We ran ωB97M-V//ωB97X-D3(BJ) on the gas-phase dissociative ionization e⁻ + HfMeCl3 → HfMeCl2⁺ + Cl + 2 e⁻ (remark: not checked against measurements) and found that its thermochemical threshold energy at 0 K is 12.68 eV.
When substitutional Ru in diamond (C) (neutral, 1e20 defects/cm³, 300 K, relaxation-time approximation) is calculated with HSE06 (partly with r2SCAN force constants) + T-matrix and Boltzmann transport (remark: the same calculation in r2SCAN missed its lab check; from a small supercell, whose images affect the defect strongly), the phonon frequency (below which 50% of the heat is carried) is 12 THz and the phonon mean free path (below which 50% of the heat is carried) is 170 nm.
We ran DD-RSH-CAM on W in an interstitial position in diamond cubic Si (remark: a lower state may be missing; this method missed its lab check on levels) and found that its emission width at 300 K (electron capture at charge +1) is 0.18 eV.
When interstitial Cl in Ni2Al3 [P-3m1] is calculated with PBEsol + defect scattering theory (remark: not checked against measurements; a host atom left its site as it relaxed), the residual resistivity in the dilute limit (averaged over directions) is 37.4 μΩ cm per at.%.
We ran RPBE//r2SCAN+rVV10 on a restructured amorphous InGaZnO4 surface bearing OH groups following uptake of 6.9 HCl per nm² (1.16 nm² cell) (remark: a rebuilt layer, which a real surface needn't reach; one patch of a glass that a learned potential made) and found that its shift of the vacuum level from the unmodified surface (against the potential deep in the slab) is 1.99 eV.
We ran transition-state theory on optB88-vdW//r2SCAN+rVV10 on the reaction [S]* + HfCl4 → Cl* + [S]HfCl3* at a full inhibitor layer of benzenethiol (bound by PhSH → C6H5* + S* + ½ H2; 1.9 per nm²) on bare Ru(0001) surface (1.57 nm² cell, gas at 10 Pa) (remark: not checked against measurements; an unconfirmed saddle; the product can fall back, so it assumes a further step that takes 1 s; the separated products may be too high; with estimated vibrations) and found that its log10 of the net rate per site in s⁻¹, ignoring competing reactions (150 °C) is -9.1, its log10 of the net rate per site in s⁻¹, ignoring competing reactions (250 °C) is -9.9 and its log10 of the net rate per site in s⁻¹, ignoring competing reactions (350 °C) is -10.4.
We ran DD-r2SCAN on Sr on Hf's site in monoclinic HfO2 [P21/c] (net spin 2 μB at charge +2 and 1 μB at charge +1, in a metastable form at charge +1) (remark: the host also self-traps holes; from an extrapolated curve; such barriers missed their lab check, and real ones can be far lower) and found that its classical capture barrier from the configuration-coordinate curves (hole capture at charge +1) is 0.03 eV and its Marcus capture barrier (hole capture at charge +1) is 0.04 eV.
We ran DD-PBE0 on r2SCAN+rVV10 geometries on tetragonal Ba4Sn3O10 [I4/mmm, tetragonal] and found that its theoretical band gap is 3.61 eV.